Calculated properties

| Formula | Case | Method | Remark | ALD window upper limit (scan range 50–400 °C) [°C] |
|---|---|---|---|---|
| Ru grown by thermal ALD on Ru(10-11) with the Ru(chd)(CO)3/O2/H2 sequence | doses: 10 Pa for 2 s then 100 Pa for 10 s then 100 Pa for 10 s, with 5 s purges, chd: 1,3-cyclohexadiene | a mean-field microkinetic model on rev-vdW-DF2 (worse than guessing on published processes) | this model missed its lab check; the precursor already loosens a ligand as it lands; the model has no sink for the precursor's carbon, so any that stays limits growth; no sign that the precursor is stable; saturation is unsure, as dense layers rebuild the surface; rests on which adsorbates are assumed to crowd each other; the precursor may go on decomposing, so the real window may end far lower; the film may be impure; by-products leave only because the model's crowding weakens their binding | 75 |
| thermal Cu ALD on Cu(111) using Cu(P(CH3)3)Cp followed by N2O | doses: 10 Pa for 2 s then 100 Pa for 10 s, with 5 s purges | a mean-field microkinetic model on r2SCAN+rVV10//rev-vdW-DF2 (worse than guessing on published processes) | this model missed its lab check; the precursor already loosens a ligand as it lands; the model has no sink for the precursor's carbon, so any that stays limits growth; no sign that the precursor is stable; saturation is unsure, as dense layers rebuild the surface | 400 |
| Ir-on-Ir(100) thermal ALD with the Ir(C2H4)2(acac) half-cycle followed by the NH3 half-cycle | doses: 10 Pa for 2 s then 100 Pa for 10 s, with 5 s purges, acac: acetylacetonate | a mean-field microkinetic model on r2SCAN+rVV10//rev-vdW-DF2 (worse than guessing on published processes) | this model missed its lab check; the precursor already loosens a ligand as it lands; the model has no sink for the precursor's carbon, so any that stays limits growth; no sign that the precursor is stable; saturation is unsure, as dense layers rebuild the surface | 400 |
| thermal ALD MoSi2 (substrate: hexagonal MoSi2(10-11), termination: Si, pulse order: MoF5, SiH3N(CH3)2) | doses: 10 Pa for 2 s then 100 Pa for 10 s, with 5 s purges | a mean-field microkinetic model on r2SCAN+rVV10//rev-vdW-DF2 (worse than guessing on published processes) | this model missed its lab check; saturation is unsure, as dense layers rebuild the surface; a dose's limit may be the assumed depth at some temperatures; near this end, the outcome rests on a by-product's vapour pressure, which is very unsure | 225 |